Hf2Zr2CN3 (P-3m1), (11-20) surface, 6.3 Å film; GGA-PBEsol; density of states within about 0.2 eV of the Fermi level: 0.651 states/eV per atom
Cd₅STe₄ (Cm), point defect P_Te (site 1 of 4), 1 in 12; PET-OMat-S+D3(BJ) (machine-learned potential); substitution energy: 1.15 eV